crystal & functional & remark & intramolecular W–O bond length of the adsorbed species [angstrom] \\
\hline
surface-bound WOCl2 on silicon-terminated tetragonal WSi2(112) & rev-vdW-DF2 & some starts fell apart, so it may be short-lived & 2.07 \\